DFT results

ωB97M-V/SMD//B3LYP-D4 run on first transition state in the aqueous cleavage of the Al-O bond of Al(OH)2(H2O)-OAl(OH)2(H2O) (a cluster model of Al2O3) by HO2⁻ (keeping its O-O bond), 3 further explicit waters, etchant at 1 mol/L, a path on which the metal first binds the new group; at this point: Al-O forms finished: Wiberg bond index of the Al–O bond to the leaving group = 0.62, IAO charge on the central Al atom = 1.49 e, charge of the departing O atom in the intrinsic atomic orbital basis = -1.11 e, WBI of the forming Al–O bond = 0.17
PBEsol run on interstitial B at the coincidence interface of B20 CoSi(001) with O-terminated α-quartz SiO2(0001), one solute atom per 1.54 nm², matched at 8:7 surface cells, rotated by 0°, SiO2 strained by 2.9% and 1.8% (remark: not checked against measurements; an idealized interface, with no sites tried inside the SiO2; the partner has distorted; the host has moments that may be an artifact; the interface was relaxed in a higher electronic state) finished: E_seg,min (bulk interstitial reference in CoSi, negative = bound) = -3.91 eV
r2SCAN + Boltzmann transport with a constant mean free path run on Hg19Cs5 in I4/m, r2SCAN structure (remark: this method missed its lab check) finished: ordinary R_H (B ∥ a, B → 0, 295 K) = -31.7 ×10⁻¹⁰ m³/C, low-field ordinary Hall coefficient R_H at 295 K for B ∥ c = -16.9 ×10⁻¹⁰ m³/C, directionally averaged low-field Hall coefficient R_0 at T = 295 K = -26.8 ×10⁻¹⁰ m³/C
HSE06+rVV10 on r2SCAN+rVV10 geometries run on one Li atom on free-standing pristine monolayer InSe, where it lands, in a periodic sheet of 64 atoms (remark: the spin state depends on the k-mesh) finished: energy of the highest occupied state referenced to the atom-side vacuum level = -3.95 eV, lowest unoccupied eigenvalue aligned to the electrostatic vacuum potential on the atom's side = -3.81 eV
transition-state theory on rev-vdW-DF2//r2SCAN+rVV10 run on bare Ru(0001) slab, reaction HfCl4 → HfCl3* + Cl* at a full inhibitor layer of CF3COOH (bound by CF3COOH → C2O2F3* + ½ H2; 6.3 per nm²), 1.57 nm² cell, gas at 10 Pa (remark: not checked against measurements; the inhibitors move aside, over an unknown barrier; with estimated vibrations) finished: log10 of net reaction events per site per second at 150 °C, disregarding competing reactions = -29.1, log10 of net reaction events per site per second at 250 °C, disregarding competing reactions = -23.6, log10 of net reaction events per site per second at 350 °C, disregarding competing reactions = -19.9
HSE06 ΔSCF on r2SCAN+rVV10 geometries run on surface-fluorinated rutile TiO2(110) (5.2 F_t and 5.2 F_br per nm²) (remark: its lab check passed, but had no case like this; one of several forms of this termination; the surface is metastable, as it has a lower form; its calibration, in a metal, may not carry over) finished: E_B(Ti 2p3/2) (interior site ~5 Å deep, E_vac = 0, calibrated to one experimental line) = 465.50 eV
r2SCAN+rVV10 run on amorphous SiO2 with 4.1 OH/nm², reaction O-[C4H12NSi]* + HfCp2Cl2 → O-Hf(C5H5)2Cl* + [C4H12NSi]Cl (HfCp2Cl2 = dichlorobis(cyclopentadienyl)hafnium) at a full inhibitor layer of bis(dimethylamino)dimethylsilane (bound by SiMe2(NMe2)2 + H* → SiC4H12N* + C2H7N; 2.1 per nm²), 1.45 nm² cell (remark: one patch of a glass that a learned potential made; the slab has a lower form) finished: length of the reacting Si–Cl bond in the transition-state structure = 2.31 Å, length of the reacting Hf–O bond in the transition-state structure = 2.73 Å, length of the reacting Si–O bond in the transition-state structure = 2.25 Å, length of the reacting Hf–Cl bond in the transition-state structure = 2.62 Å
r2SCAN ΔSCF run on beta-Si3N4 in P63/m, vacancy–boron defect pair (v_N–B_Si), charge 0, on the N site with 3 Si at 1.73 Å, atom: N with 1 B at 1.47 Å and 2 Si at 1.76 Å, 1.5 Å from the defect (remark: such values missed their lab check) finished: N 1s binding energy shift with respect to the corresponding site in the pristine bulk = 0.25 eV, ΔE_B(N 1s) relative to the perfect-crystal N site average = 0.35 eV, initial-state N 1s binding-energy shift with respect to the corresponding site in the pristine crystal = 0.31 eV, ΔE_B(N 1s) due to final-state effects (vs. the same site in the pristine host) = -0.06 eV